Simulation summary

At the r2SCAN with HSE06 band edges level, Al on Hf's site in Cu2HfTe3 (C2/m) (in the growth that favours it most) shows a formation energy with Fermi level at valence band top (charge 0) of 0.77 eV and a formation energy with Fermi level at valence band top (charge -1) of 0.79 eV.
At the r2SCAN+rVV10 with HSE06 band edges level, an Y monovacancy (V(Y)) in RbYS2 (R-3m) (in the growth that favours it most) (remark: further charges may be stable) shows a formation energy with Fermi level at valence band top (charge +3) of 1.73 eV, a formation energy with Fermi level at valence band top (charge +2) of 2.20 eV, a formation energy with Fermi level at valence band top (charge +1) of 2.59 eV, a formation energy with Fermi level at valence band top (charge 0) of 4.09 eV, a formation energy with Fermi level at valence band top (charge -1) of 5.05 eV and a formation energy with Fermi level at valence band top (charge -2) of 6.19 eV.
At the r2SCAN with HSE06 band edges level, Ge on the Mg site (Ge(Mg)) in MgGe2O5 (P-1) (in the growth that favours it most) (remark: further charges may be stable) shows a formation energy with Fermi level at valence band top (charge +2) of -4.50 eV, a formation energy with Fermi level at valence band top (charge +1) of -1.04 eV and a formation energy with Fermi level at valence band top (charge 0) of 2.06 eV.
According to r2SCAN+rVV10 with HSE06 band edges, a Ga monovacancy (V(Ga)) in BiIn2GaS6 (P21/m) (in the growth that favours it most) (remark: further charges may be stable) has a formation energy with Fermi level at valence band top (charge +3) of -0.99 eV, a formation energy with Fermi level at valence band top (charge +2) of 0.14 eV, a formation energy with Fermi level at valence band top (charge +1) of 0.79 eV, a formation energy with Fermi level at valence band top (charge 0) of 2.41 eV, a formation energy with Fermi level at valence band top (charge -1) of 3.50 eV and a formation energy with Fermi level at valence band top (charge -2) of 5.24 eV.
According to r2SCAN+rVV10 with HSE06 band edges, Cr replacing Mg (Cr(Mg)) in ordered Mg0.25Cd0.75Te (Amm2) (in the growth that favours it most) has a formation energy with Fermi level at valence band top (charge +2) of 0.70 eV, a formation energy with Fermi level at valence band top (charge +1) of 0.54 eV, a formation energy with Fermi level at valence band top (charge 0) of 0.91 eV and a formation energy with Fermi level at valence band top (charge -1) of 2.30 eV.
At the r2SCAN+rVV10 with HSE06 band edges level, N replacing Te (N(Te)) in Cd3Te2Se (Cc) (site 4a at 0.38 0.25 0.64, in the growth that favours it most) shows a formation energy with Fermi level at valence band top (charge 0) of 3.59 eV and a formation energy with Fermi level at valence band top (charge -1) of 3.65 eV.
According to r2SCAN with HSE06 band edges, N replacing O (N(O)) in LaTa3O9 (C2/m) (site 8j at 0.01 0.24 0.77, in the growth that favours it most) (remark: further charges may be stable) has a formation energy with Fermi level at valence band top (charge +3) of -1.42 eV, a formation energy with Fermi level at valence band top (charge +2) of -0.35 eV, a formation energy with Fermi level at valence band top (charge +1) of 1.11 eV, a formation energy with Fermi level at valence band top (charge 0) of 2.49 eV and a formation energy with Fermi level at valence band top (charge -1) of 4.11 eV.
According to r2SCAN with HSE06 band edges, interstitial Sr in SrGa2O4 (P21/c) (in the growth that favours it most) (remark: further charges may be stable) has a formation energy with Fermi level at valence band top (charge +2) of -6.14 eV.